First-principles data

Crystal & System & Method & Remark & ¹⁷O quadrupole coupling C_Q (eQV_zz/h) [MHz] & ηQ \\
\hline
InGaZnO4 (amorphous) & O atom (bonded to 1 In, 1 Ga and 1 Zn; 3.39 Å from the defect) at interstitial H (charge -1; as a hydroxyl; nearest metals In at 2.6 Å, Zn at 2.6 Å, Ga at 2.7 Å, In at 2.7 Å and In at 2.7 Å) & r2SCAN meta-GGA & such values missed their lab check; a learned potential made the glass; metals trap two of the electrons, and in HSE06 such forms are almost never as stable as charge +1 & 5.01 & 0.70 \\